With ωB97M-V//ωB97X-D3(BJ), we obtain for gaseous CdH2 (name: cadmium dihydride) (remark: the ion is at best metastable) a Cd 5s character of the added electron's orbital in the geometry-optimised anion of 21 %, a H 1s character of the added electron's orbital in the geometry-optimised anion of 18 %, a fraction of the relaxed anion's excess-electron orbital outside the occupied free-atom shells of 60 % and a root-mean-square (RMS) radius of the orbital occupied by the extra electron in the geometry-optimized anion of 2.7 Å.